We ran r2SCAN+rVV10 on the band of the skeletal bend at C bonded to three C and Ru (mixed with the antisymmetric Ru-C stretch of CH bonded to two C and Ru; one mode per cell) at the reacting site before the step O-H* + O-Ru(EtCp)* → (O)2Ru* + EtCpH (earlier: Ru(EtCp)(dmpd) binds at O-H and loses dmpd as Hdmpd; dmpd = 2,4-dimethylpentadienyl) on amorphous SiO2 with 4.1 OH per nm² (1.5 nm² cell) (remark: one small patch, and a learned potential made the glass) and found that its weight of the assigned motion in the band is 29 %.